Within r²SCAN+rVV10, Y₈P₃Te₄S [R3̄m] is found to have a reflectance (450 nm) of 26 %, a reflectance (550 nm) of 27 %, a reflectance (633 nm) of 31 % and a reflectance (650 nm) of 30 %.
Within DFT (r2SCAN), Ta3Mo2 [I4/mmm] is found to have a reflectance (450 nm) of 53 %, a reflectance (550 nm) of 56 %, a reflectance (633 nm) of 57 % and a reflectance (650 nm) of 56 %.
Within DFT (r2SCAN), NiCu₂Zn [I4̄m2] is found to have a reflectance (450 nm) of 60 %, a reflectance (550 nm) of 65 %, a reflectance (633 nm) of 65 % and a reflectance (650 nm) of 64 %.
NiRuAs [F4̄3m] was studied in DFT (r2SCAN), where its reflectance (450 nm) equals 43 %, its reflectance (550 nm) equals 51 %, its reflectance (633 nm) equals 57 % and its reflectance (650 nm) equals 57 %.
RhPd₃Sn₂ [Pmc2₁] was studied in DFT (r2SCAN), where its reflectance (450 nm) equals 49 %, its reflectance (550 nm) equals 53 %, its reflectance (633 nm) equals 60 % and its reflectance (650 nm) equals 60 %.
LaRu₂SiAs [I4mm] was studied in DFT (r2SCAN), where its reflectance (450 nm) equals 42 %, its reflectance (550 nm) equals 45 %, its reflectance (633 nm) equals 42 % and its reflectance (650 nm) equals 42 %.
Within DFT (r2SCAN), Ca2Co [I4/mmm] is found to have a reflectance (450 nm) of 55 %, a reflectance (550 nm) of 48 %, a reflectance (633 nm) of 54 % and a reflectance (650 nm) of 55 %.
Within DFT (r2SCAN), Mg₂ZrIr₃ [Cmmm] is found to have a reflectance (450 nm) of 46 %, a reflectance (550 nm) of 53 %, a reflectance (633 nm) of 57 % and a reflectance (650 nm) of 58 %.
Ni₂PtCu [I4/mmm] was studied in DFT (r2SCAN), where its reflectance (450 nm) equals 62 %, its reflectance (550 nm) equals 66 %, its reflectance (633 nm) equals 69 % and its reflectance (650 nm) equals 70 %.
La₃ScZn₄ [P4/mmm] was studied in DFT (r2SCAN), where its reflectance (450 nm) equals 63 %, its reflectance (550 nm) equals 58 %, its reflectance (633 nm) equals 61 % and its reflectance (650 nm) equals 61 %.
Ba₂Rh₅Sn₄ [Fmmm] was studied in DFT (r2SCAN), where its reflectance (450 nm) equals 42 %, its reflectance (550 nm) equals 48 %, its reflectance (633 nm) equals 51 % and its reflectance (650 nm) equals 52 %.
CaAg₁₀Ga₂ [Fmmm] was studied in DFT (r2SCAN), where its reflectance (450 nm) equals 72 %, its reflectance (550 nm) equals 79 %, its reflectance (633 nm) equals 82 % and its reflectance (650 nm) equals 82 %.